Compound; Theory; d(Hf–C) at the transition state for the bond being cleaved [Å]; Magnitude of the TS imaginary frequency with the slab atoms held fixed [cm^-1]; net QTAIM charge on the adsorbate in the transition state [e]; E_ZPE(TS) − E_ZPE(IS) [eV]
reaction Hf(CH3O)(MeCp)(CH3)* → Hf(CH3O)(MeCp)* + CH3* on Si-terminated HfSi(210) (axes b < c < a); rev-vdW-DF2; 3.27; 90; -0.25; -0.05